Computed values

Co<sub>3</sub>Pt<sub>2</sub>Rh<sub>3</sub> (space group Pmmm, No. 47); r2SCAN meta-GGA; states at the Fermi level: 0.90 per eV per atom
Ga<sub>3</sub>La<sub>5</sub> (space group I4/mcm, No. 140); r2SCAN meta-GGA; states at the Fermi level: 0.82 per eV per atom
CaRu<sub>4</sub>Y<sub>5</sub> (space group P4/mmm, No. 123); r2SCAN meta-GGA; states at the Fermi level: 0.56 per eV per atom
CuInPtY (space group F-43m, No. 216); r2SCAN meta-GGA; states at the Fermi level: 0.48 per eV per atom
Pd9ZnBi2 (space group P4/mmm); r2SCAN meta-GGA; states at the Fermi level: 0.29 per eV per atom
ordered Sr<sub>0.5</sub>Ca<sub>0.5</sub>Ir (space group Amm2, No. 38); r2SCAN meta-GGA; states at the Fermi level: 0.44 per eV per atom
CaHfRu6B4 (space group Pmmm); r2SCAN meta-GGA; states at the Fermi level: 0.58 per eV per atom
Mn2Co4Ga2C (space group I4/mmm); r2SCAN meta-GGA; states at the Fermi level: 0.20 per eV per atom
As<sub>5</sub>Ca<sub>3</sub>Cu<sub>6</sub> (space group Pmmn, No. 59); r2SCAN meta-GGA; states at the Fermi level: 0.28 per eV per atom
AsBa<sub>2</sub>BiPd<sub>6</sub> (space group R-3m, No. 166); r2SCAN meta-GGA; states at the Fermi level: 0.53 per eV per atom
Au<sub>2</sub>Pd<sub>3</sub> (space group P2<sub>1</sub>/m, No. 11); r2SCAN meta-GGA; states at the Fermi level: 1.13 per eV per atom
AuPt<sub>2</sub>Sc (space group P4/mmm, No. 123); r2SCAN meta-GGA; states at the Fermi level: 0.078 per eV per atom
As<sub>3</sub>La<sub>8</sub>Se<sub>4</sub>Te (space group R-3m, No. 166); r2SCAN+rVV10; states at the Fermi level: 0.37 per eV per atom
Ga<sub>8</sub>Sr<sub>3</sub> (space group Immm, No. 71); r2SCAN meta-GGA; states at the Fermi level: 0.30 per eV per atom
CuIn<sub>7</sub>La<sub>2</sub> (space group P4mm, No. 99); r2SCAN meta-GGA; states at the Fermi level: 0.30 per eV per atom
Ca8SbAs5 (space group I-4); r2SCAN+rVV10; states at the Fermi level: 0.68 per eV per atom